Computed values

Crystal  Case  Method  Remark  Shortest bond from adsorbate O to surface Mo [Å]
MeSO3H adsorbed on bare Mo(110)  coverage 0.89 per nm², intact  rev-vdW-DF2  at best metastable, as a reacted form is lower in r2SCAN+rVV10  2.32